crystal & space group & method & formation energy [eV/atom] \\
\hline
TaBe$_8$Sn$_7$As$_{16}$ & I-4, tetragonal & r²SCANh & -0.22 \\